* NaWN2 (P63/mmc), neutral N vacancy: DFT-r2SCAN change in net magnetic moment per vacancy 4.64 μ_B
* (010)-oriented AlSi₂C₂N surface (Pmn2₁): DFT-r2SCAN E_surf 2.41 J/m^2
* (110)-oriented Sc₅Pd₄Pt₅ZnSn₄ surface (I-4): DFT-r2SCAN E_surf 1.31 J/m^2
* Y2SeS2 (Immm): r2SCAN+rVV10 elastic shear modulus 28 GPa, elastic modulus 72 GPa